First-principles data

DFT-HSE06 predicts that Nb incorporated on the Hf sublattice neighboring Si incorporated on the Hf sublattice in baddeleyite-type HfO2 (charge -2, spin 1/2, about C1 symmetry, nucleus: Hf with 7 O at 2.04 to 2.23 Å, 5.21 Å from the atom with the most spin) (remark: hardly checked against measurements for such a metal; may be spin-contaminated; the isotropic part lacks core polarization) has an isotropic ¹⁷⁷Hf hyperfine coupling a of -14.7 MHz and an axial ¹⁷⁷Hf hyperfine coupling b (A∥ = a + 2b) of -0.93 MHz.